Simulation summary

- B2 ScPt: r²SCAN bulk modulus 151 GPa
- ScVMo (Imma, No. 74): r²SCAN bulk modulus 121 GPa
- raspite-type lead tungstate: r²SCAN+U bulk modulus 60 GPa; vs expt.: PbWO4 (scheelite type, I41/a): bulk modulus 64 GPa (298 K, K' fixed at 4)
- BaBi2O4 (C2/m, No. 12): r²SCAN bulk modulus 19 GPa
- C2F6 (hexafluoroethane) (C2/m, No. 12): r²SCAN+D4 bulk modulus 8 GPa
- ScIrO4 (P2/c, No. 13): r²SCAN bulk modulus 194 GPa
- SrNiF4 (Cmc21, No. 36): r²SCAN+U bulk modulus 77 GPa
- ScRh2Pb (Fm-3m): r²SCAN bulk modulus 155 GPa
- BaSbF5 (Pbcm, No. 57): r²SCAN bulk modulus 30 GPa
- YF3 (yttrium fluoride) (Pm-3m, No. 221): r²SCAN+rVV10 bulk modulus 79 GPa
- Tm5Co2Ag (I4/mcm, No. 140): r²SCAN bulk modulus 63 GPa
- MoSi2-type FeAl2: r²SCAN bulk modulus 126 GPa
- Ce3OsSi (Fmmm): r²SCAN bulk modulus 84 GPa
- GaSbTe (Pnma, No. 62): r²SCAN+rVV10 bulk modulus 20 GPa
- Nb2Be17 (R-3m, No. 166): r²SCAN bulk modulus 144 GPa; vs expt.: bulk modulus 141 GPa (hR19)
- spinel cadmium orthogermanate: r²SCAN bulk modulus 163 GPa
- TlAuS2 (P4/mbm): r²SCAN bulk modulus 33 GPa
- Mg4MnB10 (P6/mmm, No. 191): r²SCAN bulk modulus 160 GPa
- GeMoO2 (R-3m, No. 166): r²SCAN bulk modulus 150 GPa
- Mg5VO6 (C2/m): r²SCAN+U bulk modulus 170 GPa
- Ag2SnTeS2 (Cmc21): r²SCAN+rVV10 bulk modulus 51 GPa
- Y2Cu2O5 (Pna21, No. 33): r²SCAN+U bulk modulus 130 GPa
- NaLiFe2Si4O12 (C2, No. 5): r²SCAN+U bulk modulus 118 GPa
- AgVTeO6 (P-31c, No. 163): r²SCAN+U bulk modulus 86 GPa
- Nb5Ge4 (Pnma, No. 62): r²SCAN bulk modulus 178 GPa
- Be3Al2Si6O18 beryl: r²SCAN bulk modulus 186 GPa; vs expt.: bulk modulus 181 GPa (beryl, single crystal, 298 K, adiabatic)
- cubic Laves phase LaIr2: r²SCAN bulk modulus 187 GPa
- Mg5Se4S (Immm, No. 71): r²SCAN bulk modulus 69 GPa
- CoNiSi (Pnma, No. 62): r²SCAN bulk modulus 210 GPa
- HfTi2N4 (Cmcm): r²SCAN+rVV10 bulk modulus 273 GPa
- Mn7Co (Im-3m, No. 229): r²SCAN bulk modulus 89 GPa
- MgCdS2 (P-4m2, No. 115): r²SCAN+rVV10 bulk modulus 62 GPa